Q: What does r2SCAN+D3(BJ) give for Sn$_2$O$_3$ (C2/m, #12) (biaxially strained by +2% in the (001) plane, cell otherwise fixed) (remark: without LO-TO splitting)?
A: The highest phonon wavenumber at q = 0 (without LO–TO splitting) is 677 cm-1.

Task: estimate the rev-vdW-DF2 result for Ni2AuIn (P4/mmm).
Answer: minimum optical phonon frequency ω$_{min}$ at the Γ point (imaginary modes negative) 95.47 cm-1

Q: What does AM05 give for rock-salt ZrN (Fm-3m) (remark: without LO-TO splitting)?
A: The highest phonon wavenumber at q = 0 (without LO–TO splitting) is 498 cm-1.

Q: What does HISS give for ordered Cd$_{0.25}$Hg$_{0.75}$S$_{0.25}$Se$_{0.75}$ (Pm, #6)?
A: The directional harmonic mean hole mass ⟨1/m$_h$*⟩⁻¹ is 0.165 m_e and the mixing enthalpy with respect to Pm Cd$_4$SSe$_3$ and Pm Hg$_4$SSe$_3$ is -0.418 meV/atom.

Q: What does PET-OMAD-S (machine-learned potential) give for YC (R-3m)?
A: The minimum optical phonon frequency ω$_{min}$ at the Γ point (imaginary modes negative) is -636.5 cm-1.

Task: estimate the HSE06 result for Mg$_2$GeO$_4$ (I$\bar{4}$2m, #121).
Answer: minimum optical phonon frequency ω$_{min}$ at the Γ point (imaginary modes negative) 228.5 cm-1

Task: estimate the PBEsol result for LaLuAg2O2 (Imma).
Answer: ΔE$_f$ -1.99 eV/atom

Task: estimate the optB88-vdW result for Rb$_2$HgGeSe$_4$ (I$\bar{4}$2m, #121) (remark: doubtful: it includes the strain energy of another functional's geometry).
Answer: ΔE$_f$ -0.72 eV/atom